Simulation summary

ScGaAl2N4 [#156], +1.5% biaxial strain in the (0001) plane | PBE | theoretical band gap 3.15 eV